orthorhombic I4MgSr (Pnma) / r2SCAN+rVV10 / calculated density: 3.91 g/cm³ / cohesion energy: 3.08 eV/atom